With r²SCAN on HSE06 geometries, we obtain for a Si-for-B substitution adjacent to a vacant B site (SiB–VB) in h-boron nitride (at the measured lattice, charge -1, spin 1/2, about C1 symmetry, nucleus: N with 2 B at 1.39 Å, 2.61 Å from the atom with the most spin) a CQ(¹⁴N) of 0.98 MHz and a net spin within the atom's Voronoi cell of 0.282 electrons.

With r²SCAN on HSE06 geometries, we obtain for a Zn-for-Al substitution adjacent to a H interstitial defect (Zn_Al–Hᵢ) in aluminum nitride (charge +1, spin 1/2, about Cs symmetry, nucleus: N with 4 Al at 1.89 to 1.91 Å, 2.98 Å from the atom with the most spin, mean of 2 alike) a CQ(¹⁴N) of 0.33 MHz and a net spin within the atom's Voronoi cell of 0.049 electrons.

With r²SCAN on HSE06 geometries, we obtain for a Hf-for-Si substitution adjacent to a Si-on-N antisite (HfSi–SiN) in β-silicon nitride (space group P6₃/m) (charge -2, spin 1/2, on the N site with 3 Si at a mean 1.74 Å, about C1 symmetry, nucleus: N with 3 Si at 1.74 to 1.75 Å, 2.79 Å from the atom with the most spin) a CQ(¹⁴N) of -2.35 MHz and a net spin within the atom's Voronoi cell of 0.049 electrons.

With r²SCAN on HSE06 geometries, we obtain for B on Ga's site next to Mn on Ga's site in wurtzite GaN (space group P63mc) (charge +2, spin 1, about Cs symmetry, nucleus: N with 1 Mn at 1.69 Å and 2 Ga at 2.00 Å, 1.69 Å from the atom with the most spin) a CQ(¹⁴N) of 0.77 MHz and a net spin within the atom's Voronoi cell of -0.010 electrons.